Computed values

diamond cubic Si (Fd-3m), pair made of substitutional Ga and substitutional In, charge -1, spin 1/2, about C3v symmetry, nucleus: Si with 4 Si at 2.34 to 2.36 Å, 6.19 Å from the atom with the most spin, mean of 3 alike / HSE06 (remark: the isotropic part lacks core polarization) / isotropic ²⁹Si hyperfine coupling a: -14.6 MHz / axial ²⁹Si hyperfine coupling b (A∥ = a + 2b): -3.03 MHz
4H-CSi (P6₃mc), pair made of an O-for-C substitution and a Si monovacancy, 4H polytype, charge +1, spin 3/2, on the hexagonal site of C and the quasi-cubic site of Si, about Cs symmetry, nucleus: Si with 4 C at 1.85 to 1.89 Å, 1.85 Å from the atom with the most spin, mean of 4 alike / DD-PBE0 on HSE06 geometries (remark: a state with opposed spins is lower; not HSE06's ground state; the isotropic part lacks core polarization) / isotropic ²⁹Si hyperfine coupling a: 9.80 MHz / axial ²⁹Si hyperfine coupling b (A∥ = a + 2b): 0.24 MHz